DFT results

crystal & space group & method & remark & E$_{form}$ [eV per atom] & lab value \\
\hline
Dy4GaSbS9 & Aea2 & BLYP & - & -1.57 & - \\
double perovskite FeNaCs$_2$Cl$_6$ & - & BEEF-vdW & - & -1.68 & - \\
NiLa$_3$ & Pnma, no. 62 & MS2 & - & -0.13 & formation enthalpy = -52.1 kJ/mol \\
In$_6$S$_7$ & P2$_1$/m, no. 11 & vdW-DF-cx & - & -0.58 & - \\
pyrochlore Zr$_2$Nd$_2$O$_7$ & - & HSE06 hybrid DFT & - & -3.60 & formation enthalpy = -967.24 kcal/mol, or -3.8131 eV/atom (298 K) \\
TaCl$_4$ & C2/m, no. 12 & PET-OMATPES (a learned potential that was trained on r2SCAN), at its own relaxed structure and not DFT's & - & -1.56 & formation enthalpy = -1.461 eV/atom (monoclinic, 298 K) \\
AsI$_3$ & R-3, no. 148 & revPBE+D3 & it relaxed far from the starting structure & -0.17 & formation enthalpy = -58 kJ/mol, or -0.15 eV/atom (298 K) \\
Rb$_2$TeI$_6$ & Fm-3m, no. 225 & rVV10 & - & -0.76 & - \\
Bi$_3$TeO$_9$B & P6$_3$, no. 173 & r2SCAN0 & - & -1.49 & - \\
calcite-type NiCO$_3$ & - & BLYP & - & -1.14 & formation enthalpy = -689.1 kJ/mol (single crystal, 298 K) \\
OsGe$_2$ & C2/m, no. 12 & r2SCANh & - & -0.11 & - \\
rocksalt LaTe & - & r2SCAN+rVV10 & - & -1.84 & formation enthalpy = -279.2 kJ/mol, or -1.447 eV/atom (298 K, Knudsen effusion mass spectrometry) \\